DFT results

Within rev-vdW-DF2, Ti(NH)F2 adsorbed on the N/Ti-terminated TiN(100) surface is found to have a shortest Ti-N distance (adsorbate Ti, surface N) of 1.97 Å, a shortest bond from adsorbate Ti to surface Ti of 2.84 Å, a shortest F-Ti distance (adsorbate F, surface Ti) of 2.15 Å, a shortest N-Ti distance (adsorbate N, surface Ti) of 2.07 Å, a length of the longest Ti-F bond within the adsorbed species of 1.91 Å and a r(Ti–N) within the adsorbate of 1.81 Å.